First-principles data

DFT-r2SCAN gives Dy2 Ge6 Ni1 (Cmce) a compression modulus of 99 GPa.